{"formula": "SiPH6F", "sg": "R3m", "xc": "r2SCAN+D3(BJ)", "cell volume per atom [Å³/atom]": 13.8}
{"formula": "CoAu2In", "sg": "Pmmm, #47", "xc": "SevenNet-0 (machine-learned potential)", "shear modulus (VRH average) [GPa]": 8.80, "Young's modulus E in the Hill approximation [GPa]": 25.74, "largest normal-mode wavenumber at the simulation cell's Brillouin-zone center [cm-1]": 150.2, "ν_H": 0.463, "polycrystalline P-wave velocity [km s⁻¹]": 3.024, "isotropic aggregate V_S [km s⁻¹]": 0.798}
{"formula": "V8FeCoZn2", "sg": "I4/mmm", "xc": "GGA-PBEsol", "magnetic moment per atom [Bohr magnetons per atom]": 0.08}
{"formula": "Sc2PdCu2", "sg": "I4/mmm, #139", "xc": "PET-MAD-S 1.6 (machine-learned potential)", "ΔH_f [eV/atom]": -0.53}
{"formula": "LaIr2Zn2", "sg": "I4/mmm, #139", "xc": "HSE06 hybrid DFT", "C33 [GPa]": 187.5, "C44 [GPa]": 21.78, "ν_H": 0.361, "polycrystalline P-wave velocity [km s⁻¹]": 3.765, "isotropic aggregate V_S [km s⁻¹]": 1.755, "Debye temperature from elastic constants [K]": 221.7}
{"formula": "TiMn2P2", "sg": "I4/mmm, #139", "xc": "PBEsol+SOC", "mean density of states in a window of roughly ±0.2 eV centred on E_F [states/eV per atom]": 0.990}
{"formula": "GeBiSe", "sg": "C2/m, #12", "xc": "DFT-LDA", "cell volume per atom [Å³/atom]": 28.2}
{"formula": "YSbS", "sg": "P4/nmm, #129", "xc": "TASK", "mean density of states in a window of roughly ±0.4 eV centred on E_F [states/eV per atom]": 0.058}
{"formula": "PbGe2SSe2", "sg": "Imm2, #44", "xc": "HSE06 hybrid DFT", "computed E_g [eV]": 0.73}
{"formula": "RaMgPH", "sg": "P3m1", "xc": "r2SCAN meta-GGA", "effective mass of electrons [m0]": 0.38}
{"formula": "TeS", "sg": "P1", "case": "at 0.5 GPa", "xc": "vdW-DF3-opt1", "computed lowest direct band-gap energy E_dir [eV]": 0.635}
{"formula": "Ag4NpO5", "sg": "I4/m, #87", "xc": "SevenNet-0 (machine-learned potential)", "lowest ω_opt(Γ) (< 0 if imaginary) [cm-1]": 43.52}
{"formula": "Nb3Ir4Ge4", "sg": "Immm, #71", "xc": "AM05", "mean density of states in a window of roughly ±0.4 eV centred on E_F [states/eV per atom]": 0.555}
{"formula": "CuIrI6", "sg": "C2/m, #12", "xc": "rev-vdW-DF2", "mean density of states in a window of roughly ±0.2 eV centred on E_F [states/eV per atom]": 0.791}
{"formula": "body-centered cubic Ag", "case": "+2.4% uniaxial strain parallel to [001]", "xc": "SCC-DFTB (tight binding)", "mean density of states in a window of roughly ±0.2 eV centred on E_F [states/eV per atom]": 0.348, "mean Fermi velocity ⟨v_F⟩ [10⁵ m/s]": 11.53, "ΔE vs. the undeformed cell [meV per atom]": -1.735, "applied uniaxial stress (σ > 0 for tension) [GPa]": -0.571}
{"formula": "Fe2Co2Pd4As3P", "sg": "Fmm2", "case": "+1.2% shear strain between [010] and [001]", "xc": "r2SCAN meta-GGA", "mean NN distance [Å]": 2.280, "shortest P–X distance (X in the first shell) [Å]": 2.179, "maximum distance from P to its first-shell neighbors [Å]": 2.316}
{"formula": "MnCr2TiSe6", "sg": "R3, #146", "xc": "HSE06 hybrid DFT", "computed E_g [eV]": 0.51}
{"formula": "α-Sr2VO4", "case": "ε_biax = +0.75% in the (001) plane", "xc": "PBEsol+DMFT", "largest paramagnetic-state d-shell local moment at long times [μ_B]": 0.707, "largest instantaneous d-electron local moment [μ_B]": 1.575, "quasiparticle mass enhancement 1/Z": 2.163}
{"formula": "Al2GeSe", "sg": "I-42d, #122", "case": "ε_biax = -0.8% in the (001) plane", "xc": "optB88-vdW", "cell volume per atom [Å³/atom]": 24.7}
{"formula": "NiAlCl6", "sg": "C2/m", "case": "+3% biaxial strain in the (100) plane", "xc": "DFT-LDA", "magnetic moment per atom [Bohr magnetons per atom]": 0.12}
{"formula": "Li2LaYS4", "sg": "I-4m2, #119", "xc": "SCAN", "cell volume per atom [Å³/atom]": 22.3}
{"formula": "AuZn5", "sg": "P2_1/m, #11", "case": "ε_biax = -2.25% in the (010) plane", "xc": "GGA-PBEsol", "computed E_g [eV]": 0.00}
{"formula": "Pb3SeTe2", "sg": "P-3m1, #164", "xc": "DD-r2SCANH", "computed lowest direct band-gap energy E_dir [eV]": 1.039}
{"formula": "Ag12In3Sn", "sg": "P4/mmm, #123", "xc": "GGA-PBEsol", "lowest ω_opt(Γ) (< 0 if imaginary) [cm-1]": 37.38}
{"formula": "MnNiSe2O8", "sg": "P-3m1, #164", "xc": "GGA-PBEsol", "remark": "not the ground state", "cell volume per atom [Å³/atom]": 12.6}
{"formula": "Nb3Mo5", "sg": "P4/mmm, #123", "xc": "r2SCAN meta-GGA", "cell volume per atom [Å³/atom]": 16.4}
{"formula": "CoPtNi2Si4", "sg": "I4mm, #107", "case": "ε_biax = -2.4% in the (001) plane", "xc": "r2SCAN meta-GGA", "computed E_g [eV]": 0.00}
{"formula": "MnS2", "sg": "P-3m1, #164", "experimental value": "MnS2 (pyrite, Pa-3): ordered moment 5 μB (for Mn)", "xc": "r2SCAN-L", "mean density of states in a window of roughly ±0.2 eV centred on E_F [states/eV per atom]": 0.210, "mean Fermi velocity ⟨v_F⟩ [10⁵ m/s]": 2.223, "near-E_F spin polarization [%]": -49.35, "maximum site-projected spin moment [μ_B]": 2.911}
{"formula": "NbS3-I", "case": "(001) biaxial strain, ε_∥ = +1.6%, ε_⊥ = 0", "experimental value": "unstrained NbS3 (type II, P21/m): band gap 0.38 eV (Peierls (CDW) gap 2Δ, below the Peierls transition, resistivity)", "xc": "r2SCAN+D3(BJ)", "computed lowest direct band-gap energy E_dir [eV]": 0.770}
{"formula": "Mn2Ge", "sg": "P6_3/mmc, #194", "case": "FM state", "xc": "BEEF-vdW", "cell volume per atom [Å³/atom]": 13.0}
{"formula": "LiScTiCoCu2Al3", "sg": "Pm, #6", "xc": "PET-OMat-S (machine-learned potential)", "cell volume per atom [Å³/atom]": 14.8}
{"formula": "F", "sg": "I4/m, #87", "case": "2 GPa", "xc": "HSE06+D3(BJ)", "computed lowest direct band-gap energy E_dir [eV]": 6.103}